{"formula": "trigonal Ba3CaGe2O8", "sg": "P-3m1", "xc": "r²SCAN", "electron effective mass [electron masses]": 0.43}